Simulation summary

formula, space group, functional, remark, highest Γ-point phonon frequency [cm⁻¹]
TiCu3, Fm-3m, DFT (r2SCAN), without LO-TO splitting, 274
Ca3F3P, P21/m, SevenNet-0 (machine-learned potential), without LO-TO splitting, 443